monoclinic SnGeAs4Te8 (C2/m, #12); HSE06 (remark: doubtful: it includes the strain energy of another functional's geometry); energy of mixing from GeAs2Te4 and SnAs2Te4 in the R-3m structure: 3.548 meV/atom